{"compound": "orthorhombic CuHfLiNbSn₄", "space_group": "Pmm2, orthorhombic", "method": "r2SCAN-L", "remark": "doubtful: it includes the strain energy of another functional's geometry", "formation energy [eV/atom]": -0.12}
{"compound": "monoclinic Ag₂CuK₂PdS₄", "space_group": "Cm, monoclinic", "method": "HSE06 hybrid DFT", "remark": "doubtful: it includes the strain energy of another functional's geometry", "formation energy [eV/atom]": -0.52}
{"compound": "tetragonal calcium iron lead oxide (Ca₂FePbO₆)", "space_group": "I4/m, tetragonal", "method": "GGA-PBEsol", "remark": "not the ground state", "formation energy [eV/atom]": -1.85}
{"compound": "trigonal Al₃As₂Sb", "space_group": "P3̄m1, trigonal", "system": "P3m1 chemical order, 33% hetero-pairs", "method": "TM", "formation energy [eV/atom]": -0.13}
{"compound": "monoclinic C₄Cl₂F₆Te", "space_group": "C2/c, monoclinic", "method": "r2SCAN+D4", "formation energy [eV/atom]": -0.92}
{"compound": "tetragonal MnMoRh₂ intermetallic", "space_group": "P4/mmm, tetragonal", "method": "SevenNet-l3i5 (machine-learned potential)", "remark": "not the ground state", "formation energy [eV/atom]": -0.15}
{"compound": "hexagonal ZrAgGa intermetallic", "space_group": "P6₃/mmc, hexagonal", "method": "r2SCAN meta-GGA", "formation energy [eV/atom]": -0.33}
{"compound": "orthorhombic lithium tantalum oxide (Li₂TaO₃)", "space_group": "Immm, orthorhombic", "method": "MACE-MPA-0 (machine-learned potential)", "formation energy [eV/atom]": -2.49}
{"compound": "hexagonal Cd₃PdGa₃Sn₂ intermetallic", "space_group": "P6̄2m, hexagonal", "method": "AM05", "remark": "doubtful: it includes the strain energy of another functional's geometry", "formation energy [eV/atom]": -0.10}
{"compound": "tetragonal Al₂Fe₂Ir₂TiZr", "space_group": "P4̄m2, tetragonal", "method": "GGA-PBEsol", "formation energy [eV/atom]": -0.76}
{"compound": "tetragonal RuAg₇ intermetallic", "space_group": "I4/mmm, tetragonal", "method": "vdW-DF2", "remark": "doubtful: it includes the strain energy of another functional's geometry", "formation energy [eV/atom]": 0.40}
{"compound": "monoclinic MoNb₂Pt₂S₁₂W", "space_group": "C2, monoclinic", "method": "rev-vdW-DF2", "formation energy [eV/atom]": -0.68}
{"compound": "W4Ge3Si5", "space_group": "Cm", "method": "LAK", "formation energy [eV/atom]": -0.02}
{"compound": "monoclinic C₃Ge₇Si₂", "space_group": "Cm, monoclinic", "method": "OFR2", "remark": "doubtful: it includes the strain energy of another functional's geometry", "formation energy [eV/atom]": 0.40}
{"compound": "orthorhombic BeS₃TeZn₃", "space_group": "Amm2, orthorhombic", "method": "PET-OMAD-S+D3(BJ) (machine-learned potential)", "formation energy [eV/atom]": -0.74}
{"compound": "trigonal O₆S₂Ti", "space_group": "P3̄m1, trigonal", "method": "rev-vdW-DF2", "formation energy [eV/atom]": -1.88}